* Cu (copper) (Fm-3m, cubic), under (111)[-1-12] shear, all other stress components relaxed: r2SCAN meta-GGA (remark: this method missed its lab check; in r2SCAN an instability sets in before the peak) ideal shear strength τ_max (first peak of true stress vs. strain) 10.3 GPa, τ_ideal/G 0.274
* AlN (P63mc), ordered alloy with Sc on 1 of 8 Al sites, wurtzite structure, neutral Al7ScN8 cell of symmetry P3m1, in shear on (10-10) along [-12-10], other stresses relaxed: r2SCAN meta-GGA (remark: not checked against measurements; earlier instabilities weren't tested) ideal shear strength τ_max (first peak of true stress vs. strain) 14.0 GPa, shear strain (engineering) at peak stress 21 %, solute-induced relative change in the ideal shear strength (ISS) of the host -29.8 %
* Si (silicon) (Fd-3m, cubic), ordered alloy with Ge substituting for 1 of 2 Si atoms, electrically neutral F-43m cell of SiGe, shear loading along [11-2] on (111), fully relaxed apart from the imposed shear: GGA-PBEsol (remark: not checked against measurements; earlier instabilities weren't tested) ideal shear strength τ_max (first peak of true stress vs. strain) 5.96 GPa, shear strain (engineering) at peak stress 29.8 %, solute-induced relative change in the ideal shear strength (ISS) of the host -11.0 %
* MoSi2 (molybdenum disilicide) (I4/mmm, tetragonal), C11b-type, sheared along [110] on the (001) plane, remaining stresses relaxed to zero: r2SCAN meta-GGA (remark: this method missed its lab check) ideal shear strength τ_max (first peak of true stress vs. strain) 36.5 GPa, τ_ideal/G 0.171
* Ag (elemental silver) (Fm-3m, cubic), under (001)[100] shear, all other stress components relaxed: GGA-PBEsol (remark: the same calculation in r2SCAN missed its lab check) ideal shear strength τ_max (first peak of true stress vs. strain) 3.67 GPa
* GaAs (gallium(III) arsenide) (F-43m, cubic), (111)[11-2] shear superimposed on a constant hydrostatic tensile stress of 2 GPa, other stress components relaxed, stress and strain relative to the hydrostatic state: r2SCAN meta-GGA (remark: not checked against measurements; another distortion may set in much earlier) ideal shear strength τ_max (first peak of true stress vs. strain) 6.57 GPa, shear strain (engineering) at peak stress 42 %
* Al (aluminum) (Fm-3m, cubic), under (001)[110] shear, all other stress components relaxed: r2SCAN meta-GGA (remark: this method missed its lab check; in r2SCAN an instability sets in before the peak) ideal shear strength τ_max (first peak of true stress vs. strain) 6.91 GPa, τ_ideal/G 0.143
* LiNbO3 (LN) (R3c, rhombohedral), LiNbO3 prototype, fully relaxed shear in the (0001)[1-100] slip system: GGA-PBEsol (remark: the same calculation in r2SCAN missed its lab check) ideal shear strength τ_max (first peak of true stress vs. strain) 6.08 GPa
* GaN (gallium(III) nitride) (P6_3mc, hexagonal), wurtzite-type, sheared along [-1-123] on (11-22) with the remaining stresses relaxed to zero: r2SCAN meta-GGA (remark: this method missed its lab check) ideal shear strength τ_max (first peak of true stress vs. strain) 21.2 GPa, τ_ideal/G 0.166
* SiC (silicon carbide) (P6_3mc, hexagonal), polytype 4H, shear plane (11-20), shear direction [0001], other σ_ij = 0: r2SCAN meta-GGA (remark: this method missed its lab check; in r2SCAN an instability sets in before the peak) ideal shear strength τ_max (first peak of true stress vs. strain) 46.0 GPa, τ_ideal/G 0.266
* Nb (niobium metal) (Im-3m, cubic), under (110)[1-11] shear, all other stress components relaxed: r2SCAN meta-GGA (remark: this method missed its lab check; the structure may change to another form before the highest stress) ideal shear strength τ_max (first peak of true stress vs. strain) 6.78 GPa, τ_ideal/G 0.285
* LiTaO3 (lithium tantalate) (R3c, rhombohedral), LiNbO3 prototype, fully relaxed shear in the (01-12)[01-1-1] slip system: HSE06 on r²SCAN geometries (remark: the same calculation in r2SCAN missed its lab check) ideal shear strength (estimated at the r2SCAN peak strain) 10.6 GPa
* SrTiO3 (strontium titanium oxide) (Pm-3m, cubic), cubic perovskite lattice, sheared along [001] on the (110) plane, other strains unconstrained: r2SCAN meta-GGA (remark: this method missed its lab check; in r2SCAN the structure is unstable, or nearly so, even before it's strained; another distortion may set in much earlier; earlier instabilities weren't tested) ideal shear strength τ_max (first peak of true stress vs. strain) 40.2 GPa
* Fe (Im-3m), in shear on (110) along [1-11], other stresses relaxed: RPBE (remark: the same calculation in PBEsol missed its lab check; functionals differ widely for this metal) ideal shear strength τ_max (first peak of true stress vs. strain) 6.19 GPa
* Pt (platinum) (Fm-3m, cubic), under (001)[100] shear, all other stress components relaxed: GGA-PBEsol (remark: the same calculation in r2SCAN missed its lab check; sensitive to the electronic smearing) ideal shear strength τ_max (first peak of true stress vs. strain) 2.50 GPa
* ZnO (zinc(II) oxide) (P6_3mc, hexagonal), wurtzite-type, sheared along [2-1-10] on (0001) with the remaining stresses relaxed to zero: RPBE (remark: the same calculation in r2SCAN missed its lab check) ideal shear strength τ_max (first peak of true stress vs. strain) 7.25 GPa